## PdAuSn [R3m, no. 160]
LDA results
remark: doubtful: it includes the strain energy of another functional's geometry
energy of formation: -0.09 eV per atom

## K$_4$NiPdTe$_4$ [C2/m, no. 12]
GW (G0W0@r2SCAN) results
calculated smallest direct gap: 1.222 eV

## Ag2HgSnS2Se2 [P1], P1 order with 67% unlike pairs
MACE-MPA-0 (machine-learned potential) results
volume: 27.4 Å³ per atom

## LaCuO$_3$ [R$\bar{3}$c, no. 167], under uniaxial strain of +2% in the [11$\bar{2}$0] direction, other dimensions fixed
PBEsol+DMFT results
largest lasting moment of a d shell in the paramagnet: 0.112 μB
largest instantaneous moment of a d shell: 0.939 μB
mass enhancement of the quasiparticles: 1.327